DFT (PBEsol) predicts that MnPt [P4/mmm, No. 123] (+0.5% (110) biaxial strain) (remark: not the ground state) has an electronic density of states near the Fermi level (within about 0.2 eV) of 0.615 states/eV per atom, a mean Fermi velocity ⟨vF⟩ of 4.849 10⁵ m/s, a spin polarisation of the electronic states near the Fermi level of -5.48 %, a largest on-site spin moment of 3.631 μB, a strain energy per atom of 0.495 meV per atom and an avg. in-plane stress (+ = tension) of 1.294 GPa. Experimentally, unstrained MnPt (P4/mmm) has an ordered moment of 4.3 μB (for Mn, atomically ordered).
WC gives Zr4C3N [R-3m, No. 166] (under biaxial strain of -2.25% in the (0001) plane, other dimensions fixed) an electronic density of states near the Fermi level (within about 0.2 eV) of 0.180 states/eV per atom.
vdW-DF gives FeCoSi4 [R-3m] (+1.2% uniaxial strain along [1-100]) an electronic density of states near the Fermi level (within about 0.2 eV) of 0.646 states/eV per atom, a strain energy per atom of 0.632 meV per atom and a uniaxial normal stress (compression negative) of 1.254 GPa.
AM05 gives PbCa3 [Pm-3m, No. 221] (ε = +1.6% along [001], all other strain components zero) (remark: doubtful) an electronic density of states near the Fermi level (within about 0.2 eV) of 0.302 states/eV per atom.
DFT (PBE) gives Hg3As2 [Pn-3m, No. 224] an electronic density of states near the Fermi level (within about 0.2 eV) of 0.514 states/eV per atom.
DFT (LDA) gives NiMnSeTe [P3m1, No. 156] an electronic density of states near the Fermi level (within about 0.2 eV) of 0.588 states/eV per atom, a mean Fermi velocity ⟨vF⟩ of 3.880 10⁵ m/s, a spin polarisation of the electronic states near the Fermi level of 18.20 % and a largest on-site spin moment of 3.448 μB.
DFT (PBEsol) gives Ag [Im-3m] an electronic density of states near the Fermi level (within about 0.2 eV) of 0.279 states/eV per atom, a mean Fermi velocity ⟨vF⟩ of 13.75 10⁵ m/s and an energy relative to the R-3m phase of 29.50 meV per atom.
DFT (LDA) gives ZrTaS3Te [P3m1, No. 156] (lattice fixed to that of TaMoS3Te) an electronic density of states near the Fermi level (within about 0.2 eV) of 0.707 states/eV per atom.
DFT (PBE) gives Ni3CoSi4 [Pm, No. 6] an electronic density of states near the Fermi level (within about 0.2 eV) of 0.278 states/eV per atom.
rSCAN predicts that simple cubic Sb has an electronic density of states near the Fermi level (within about 0.2 eV) of 0.479 states/eV per atom and a mean Fermi velocity ⟨vF⟩ of 16.04 10⁵ m/s.
DFT (PBE) gives a 2D sheet of Nb2CO2 (strained +1% along both in-plane axes) an electronic density of states near the Fermi level (within about 0.2 eV) of 0.204 states/eV per atom, a strain energy per atom of 3.841 meV per atom and an average in-plane stress (tensile positive) of 3.584 N/m.
SCAN predicts that Ir has an electronic density of states near the Fermi level (within about 0.2 eV) of 0.775 states/eV per atom and a mean Fermi velocity ⟨vF⟩ of 8.918 10⁵ m/s.
LAK predicts that W3V2 [C2/m, No. 12] (ε = +3.6% along [001], all other strain components zero) has an electronic density of states near the Fermi level (within about 0.2 eV) of 0.645 states/eV per atom.
WC gives α′-FeCo (uniaxially strained by +3% along [111]) an electronic density of states near the Fermi level (within about 0.2 eV) of 0.751 states/eV per atom, a mean Fermi velocity ⟨vF⟩ of 3.727 10⁵ m/s, a spin polarisation of the electronic states near the Fermi level of -58.77 % and a largest on-site spin moment of 2.742 μB. Measurements on unstrained FeCo (CuZn type, Pm-3m) find an ordered moment of 3 μB (for Fe, ordered state).
DFT (r2SCAN) predicts that SbGe2BiSe5 [P3m1, No. 156] has an electronic density of states near the Fermi level (within about 0.2 eV) of 0.095 states/eV per atom.
optB88-vdW gives zinc-blende BiIn (under biaxial strain of -2.4% in the (110) plane, other dimensions fixed) (remark: doubtful) an electronic density of states near the Fermi level (within about 0.2 eV) of 0.103 states/eV per atom.
vdW-DF-cx gives Sn4Cu3Au [P2/m, No. 10] (uniaxially strained by +3% along [100]) (remark: doubtful: the k-mesh, or the interpolation on it, may be too coarse) an electronic density of states near the Fermi level (within about 0.2 eV) of 0.339 states/eV per atom.
revPBE predicts that PbGaNb6 [Pm-3, No. 200] has an electronic density of states near the Fermi level (within about 0.2 eV) of 1.512 states/eV per atom.
DFT (LDA) gives ordered Sn0.25Si0.25Ge0.5 [P63mc, No. 186] (+0.8% (0001) biaxial strain) an electronic density of states near the Fermi level (within about 0.2 eV) of 0.044 states/eV per atom.
DFT (r2SCAN) gives Hg2Pt [P4/mmm, No. 123] (uniaxially strained by +3% along [110]) an electronic density of states near the Fermi level (within about 0.2 eV) of 0.321 states/eV per atom, a strain energy per atom of 1.778 meV per atom and a uniaxial normal stress (compression negative) of 0.961 GPa.
DFT (PBE) predicts that Cu3Au [Pm-3m, No. 221] (lattice fixed to that of AuAg3) has an electronic density of states near the Fermi level (within about 0.2 eV) of 0.366 states/eV per atom.
DFT (PBEsol) gives ZnSnO2 [P-6m2, No. 187] an electronic density of states near the Fermi level (within about 0.2 eV) of 0.194 states/eV per atom and a mean Fermi velocity ⟨vF⟩ of 5.163 10⁵ m/s.
DFT (PBE) predicts that AlAuMn2 [Pmmm, No. 47] (under biaxial strain of +1.5% in the (001) plane, other dimensions fixed) has an electronic density of states near the Fermi level (within about 0.2 eV) of 0.719 states/eV per atom, a mean Fermi velocity ⟨vF⟩ of 3.325 10⁵ m/s, a spin polarisation of the electronic states near the Fermi level of -48.13 % and a largest on-site spin moment of 3.408 μB.
AM05 gives Pt3CoSiGe3 [Pm, No. 6] an electronic density of states near the Fermi level (within about 0.2 eV) of 0.312 states/eV per atom.
optB86b-vdW predicts that Cu2ScPS2 [I4/mmm, No. 139] (uniaxially strained by -1% along [100]) has an electronic density of states near the Fermi level (within about 0.2 eV) of 0.731 states/eV per atom.
WC gives AlMn [Pm-3m, No. 221] (remark: doubtful) an electronic density of states near the Fermi level (within about 0.2 eV) of 1.008 states/eV per atom, a mean Fermi velocity ⟨vF⟩ of 2.691 10⁵ m/s and a spin polarisation of the electronic states near the Fermi level of -82.63 %.
DFT (LDA) gives ReTe2 [P63/mmc, No. 194] an electronic density of states near the Fermi level (within about 0.2 eV) of 0.922 states/eV per atom.
DFT (PBEsol) gives hexagonal TaB2 (under 6 GPa pressure) an electronic density of states near the Fermi level (within about 0.2 eV) of 0.325 states/eV per atom and a mean Fermi velocity ⟨vF⟩ of 9.005 10⁵ m/s.
DFT (r2SCAN) predicts that TiCaO2Te [P3m1, No. 156] (+2.25% [0001]/[1-100] shear strain) has an electronic density of states near the Fermi level (within about 0.2 eV) of 0.144 states/eV per atom, a strain energy per atom of 1.284 meV per atom and a shear stress component of 1.085 GPa.
DFT (PBE) predicts that ordered IrGe0.25Si0.75 [R3, No. 146] (remark: doubtful) has an electronic density of states near the Fermi level (within about 0.2 eV) of 0.100 states/eV per atom.
r2SCAN+D3(BJ) gives SnHg2SrO5 [P3m1, No. 156] (remark: doubtful) an electronic density of states near the Fermi level (within about 0.2 eV) of 0.047 states/eV per atom.
DFT (PBE) gives MoNbS3Se [P3m1, No. 156] an electronic density of states near the Fermi level (within about 0.2 eV) of 0.461 states/eV per atom.